r2SCAN ΔSCF on r2SCAN+rVV10 geometries gives a surface Ta atom (bonded to 10 Ta, and to Si of the adsorbate; level with the adsorbate-free surface's top heavy atom) beside reacted SiF4 (split into F3Si (on Ta) and F (on Ta)) on Ta(110) (clean surface) (surface coverage 0.81 nm⁻²) (remark: its lab check passed, but had no case like this; other products may be lower) a core-level Ta 4f7/2 binding energy (from the Fermi level, calibrated to one measured line) of 21.65 eV, a core-level Ta 4f7/2 binding-energy shift (relative to the substrate's own line) of 0.08 eV, an initial-state part of the Ta 4f7/2 shift (relative to the substrate's own line) of 0.09 eV and a final-state (screening) part of the Ta 4f7/2 shift (relative to the substrate's own line) of -0.01 eV.